Computed values

the (010) KCN₆O₂ surface [#2] (12.1 Å thick film) was studied in DFT-PBEsol, where its surface energy equals 0.09 J/m2.
Within DFT-PBEsol, the (010) YLaO₄ surface [#8] (4.0 Å thick film) is found to have a surface energy of 0.98 J/m2.
the (112̄0) W₄C₃ surface [#166] (6.0 Å thick film) was studied in DFT-PBEsol, where its surface energy equals 2.77 J/m2.
The (110) surface of TiNbMoAl [P4mm] (9.2 Å film) was studied in DFT-PBEsol, where its surface energy equals 2.35 J/m2.
the (101̄1) Hf₂CN₄ surface [#164] (5.7 Å thick film) was studied in HISS+SOC (remark: doubtful: it includes the strain energy of another functional's geometry), where its surface energy equals 0.97 J/m2.
the (010) TiZrHf₂N₂ surface [#38] (15.0 Å thick film) was studied in MS-PBEl (remark: doubtful: it includes the strain energy of another functional's geometry), where its surface energy equals 2.27 J/m2.
Within DFT-HSE06, the (100) SnTiZr surface [#139] (7.9 Å thick film) (remark: doubtful: it includes the strain energy of another functional's geometry) is found to have a surface energy of 1.91 J/m2.
Within DFT-HSE06, the (101̄0) Rh₂La surface [#194] (9.3 Å thick film) (remark: doubtful: it includes the strain energy of another functional's geometry) is found to have a surface energy of 1.40 J/m2.
The (100) surface of rutile GeO2 [P42/mnm] (11.1 Å film) was studied in DFT-PBEsol, where its surface energy equals 1.05 J/m2.
The (11-20) surface of BaCaAs2 [P-6m2] (9.5 Å film) was studied in DFT (LDA) (remark: doubtful: it includes the strain energy of another functional's geometry), where its surface energy equals 0.81 J/m2.
Within DFT (LDA), the (100) AlInN₂ surface [#33] (8.6 Å thick film) (remark: doubtful: it includes the strain energy of another functional's geometry) is found to have a surface energy of 1.98 J/m2.
the (101) Cs₂TeI₄ surface [#139] (6.4 Å thick film) was studied in DFT-HSE06, where its surface energy equals 0.05 J/m2.
Within DFT-r2SCAN, the (001) surface of RaAg2SnSe4 [I222] (8.5 Å film) is found to have a surface energy of 0.28 J/m2.
the (001) MgH₂OCl₂ surface [#62] (16.9 Å thick film) was studied in PBEsol+D3(BJ) (remark: doubtful: it includes the strain energy of another functional's geometry), where its surface energy equals 1.05 J/m2.
The (001) surface of Li9BiSb2 [Immm] (20.8 Å film) was studied in PET-MAD-S 1.6 (machine-learned potential), where its surface energy equals 0.59 J/m2.
Within DFT-PBEsol, the (110) surface of VPt4Pd2 [C2/m] (7.0 Å film) is found to have a surface energy of 2.20 J/m2.